First-principles data

Formula & Space group & System & Functional & Remark & Result & experimental value \\
\hline
Sr2InAs2 & Cmc21 & - & r²SCAN & doubtful: it includes the strain energy of another functional's geometry & formation energy per atom -1.01 eV per atom & - \\
Sr$_{2}$Pt$_{2}$Sn & #15 & (010) slab, 8.9 Å thick film & mBEEF & - & mean density of states in a window of roughly ±0.2 eV centred on E$_{F}$ 0.494 states/eV per atom & - \\
Hg3S2Se & Cmc21 & (010) surface, 10.9 Å film & r²SCAN+D4 & - & calculated electronic band gap 0.76 eV & - \\
β-K2SO4-type barium orthosilicate & - & - & WC & doubtful: it includes the strain energy of another functional's geometry & formation energy per atom -3.17 eV per atom & formation enthalpy = -2287.8 kJ/mol (298 K) \\
Li2CdSiTe4 & I-42m & - & PBEsol & - & formation energy per atom -0.48 eV per atom & - \\
CaLa$_{2}$Cu$_{2}$O$_{6}$ & #139 & - & MACE-MPA-0 (machine-learned potential) & without LO-TO splitting & top zone-centre optical mode 600 cm⁻¹ & - \\
TiNb & - & (110)-cut slab, about 14 Å thick, with zinc in place of the outermost niobium & PBEsol & - & mean nearest-neighbor separation 2.678 Å; distance between the outermost atomic planes 11.13 Å; nearest-neighbour distance from a substitution site to the rest of the slab 2.669 Å & - \\
Hf$_{6}$O & #148 & vanadium at the Hf position, site fraction 1/24 & HSE06 & doubtful: it includes the strain energy of another functional's geometry & substitution energy E$_{sub}$ 1.34 eV & - \\
KGeTe$_{3}$ & #2 & (001) slab, 6.5 Å thick film & HSE06 & - & E$_{vac}$ − E$_{CBM}$ 3.27 eV & - \\
Fe3Co4Ge2 & P-3m1 & (0001) surface, 7.4 Å film & PBEsol & - & total magnetic moment per atom 1.54 Bohr magnetons per atom & - \\
triclinic Co$_{4}$Ir$_{6}$RuMo & P-1 & - & r²SCAN & doubtful & bulk modulus B$_{0}$ 286 GPa & - \\
TiCu$_{4}$Al & #65 & - & LDA & - & mean density of states in a window of roughly ±0.4 eV centred on E$_{F}$ 0.321 states/eV per atom & - \\
orthorhombic perovskite potassium manganese trifluoride & #62 & - & PBEsol+DMFT & not the ground state & maximum PM-phase persistent d-shell moment 4.915 Bohr magnetons; largest instantaneous d-electron local moment 4.923 Bohr magnetons & - \\
Ni5Ge & Cmmm & - & r²SCAN & - & calculated electronic band gap 0.00 eV & - \\
cobalt distannide & #140 & (100) slab, 6.3 Å thick film & PBEsol & - & calculated electronic band gap 0.00 eV & - \\
Pt$_{4}$NiGa & #65 & (100) slab, 7.8 Å thick film & PBEsol & - & work function Φ 5.37 eV & - \\
TiRuIrSn & I-4m2 & neutral Ir-on-Ru antisite, 32-atom cell & r²SCAN+SOC & - & mean density of states in a window of roughly ±0.4 eV centred on E$_{F}$ 0.335 states/eV per atom & - \\
Ba$_{2}$ZnSi$_{2}$O$_{7}$ & #15 & - & SevenNet-l3i5 (machine-learned potential) & - & formation energy per atom -2.75 eV per atom & - \\
La$_{2}$Au$_{3}$ZnGa$_{4}$ & #115 & Ge$_\text{Ga}$ (site 1 of 3), site fraction 1/16 & PBEsol & - & mean density of states in a window of roughly ±0.4 eV centred on E$_{F}$ 0.455 states/eV per atom & - \\
Pb$_{2}$CdTe$_{3}$ & #71 & (001) slab, 19.9 Å thick film & PBEsol & - & surface energy 0.41 J m⁻² & - \\
Rb2PdSe2 & Immm & Ba substituting for Rb, 1 in 16 & LDA & doubtful: it includes the strain energy of another functional's geometry & substitution energy E$_{sub}$ -1.08 eV & - \\
Co3Pd2Ni5 & Cm & neutral Co-on-Pd antisite (next to 5 Co, 3 Ni and 5 Pd), 30-atom cell & r²SCAN-L & - & mean density of states in a window of roughly ±0.4 eV centred on E$_{F}$ 1.199 states/eV per atom; spin polarisation of the electronic states near the Fermi level -73.12 %; net magnetic moment of the simulation cell (spin only) 29.43 Bohr magnetons; largest local magnetic moment (spin contribution) 1.917 Bohr magnetons & - \\
TiZn & #123 & - & PET-MAD-S 1.6 (machine-learned potential) & - & mean atomic volume 15.2 A^3/atom & - \\
HfZrTiNi$_{4}$AsP$_{3}$ & #6 & - & LDA & doubtful: it includes the strain energy of another functional's geometry & formation energy referenced to the Pm phases of HfZrTiNi$_{4}$As$_{4}$ and HfZrTiNi$_{4}$P$_{4}$ -15.94 meV atom⁻¹ & - \\
MgCdS$_{2}$ & #59 & (010) slab, 13.2 Å thick film & PBEsol & - & calculated electronic band gap 1.15 eV & - \\
TiAuAl & P-6m2 & (11-20) surface, 8.7 Å film & HSE06 & - & calculated electronic band gap 0.00 eV & - \\
barium thiosilicate & #40 & neutral V$_\text{Ba}$ (11-fold site), 28-atom supercell & PBEsol & - & net magnetic moment of the simulation cell (spin only) 1.916 Bohr magnetons; largest local magnetic moment (spin contribution) 0.251 Bohr magnetons & - \\
β-SrHN & - & (010) slab, 3.9 Å thick film & PBEsol & - & vertical distance between the film's topmost and bottommost nuclei 3.283 Å; shortest interatomic distance 1.039 Å & - \\
Sc$_{2}$Ni$_{12}$P$_{7}$ & #174 & neutral P$_\text{Sc}$ (15-fold site), 42-atom supercell, elemental reference states & r²SCAN & - & formation enthalpy 4.97 eV & - \\
ScAlN$_{2}$ & #129 & (110) slab, 10.8 Å thick film & PBEsol & - & surface energy 1.11 J m⁻² & - \\
Y$_{2}$LuAu$_{5}$ & #38 & - & HSE06 & - & calculated electronic band gap 0.00 eV & - \\
InGaSe$_{2}$ & #2 & - & PET-OMat-S (machine-learned potential) & - & bulk modulus B$_{0}$ 12 GPa & - \\